Computed values

compound & space group & theory & lowest Γ-point phonon frequency excluding acoustic modes (imaginary reported as negative) [cm⁻¹] \\
\hline
TiSnS2Se2 & P-3m1 & r²SCAN+D3(BJ) & 24.51 \\
cubic MgYInCu & F-43m & PET-OMat-S (machine-learned potential) & 73.69 \\
orthorhombic Co$_3$MoN$_4$ & Pmn2$_1$ & PET-OMat-S (machine-learned potential) & -78.35 \\
rhombohedral BaLuB$_2$O$_6$ & R-3 & PBEsol & 50.15 \\